a mean-field microkinetic model on r2SCAN+rVV10//rev-vdW-DF2 (worse than guessing on published processes) run on thermal ALD Ru on Ru(0001), pulse sequence Ru(PF3)5 → 1,3-cyclohexadiene, doses: 10 Pa for 2 s then 100 Pa for 10 s, with 5 s purges, chd: 1,3-cyclohexadiene (remark: this model missed its lab check; no growth of Ru, with solid C favoured; that may be false, as this functional puts deposition too far uphill) finished: net Ru gain per ALD cycle at a substrate temperature of 100 °C = 0.00 atoms/nm², net Ru gain per ALD cycle at a substrate temperature of 200 °C = 0.00 atoms/nm², net Ru gain per ALD cycle at a substrate temperature of 300 °C = 0.00 atoms/nm², net Ru gain per ALD cycle at a substrate temperature of 400 °C = 0.00 atoms/nm²
a mean-field microkinetic model on r2SCAN+rVV10//rev-vdW-DF2 (worse than guessing on published processes) run on thermal ALD of RuSi on Ru/Si-terminated CsCl-type RuSi(110) from Ru(C6H6)(chd), then SiCl4, then H2, doses: 10 Pa for 2 s then 100 Pa for 10 s then 100 Pa for 10 s, with 5 s purges, chd: 1,3-cyclohexadiene (remark: this model missed its lab check; growth from the precursor alone may be false; the model has no sink for the precursor's carbon, so any that stays limits growth; some by-products' volatility is assumed; no growth of RuSi; that may be false, as this functional puts deposition too far uphill) finished: net Ru gain per ALD cycle at a substrate temperature of 100 °C = 0.00 atoms/nm², net Si gain per ALD cycle at a substrate temperature of 100 °C = 0.00 atoms/nm²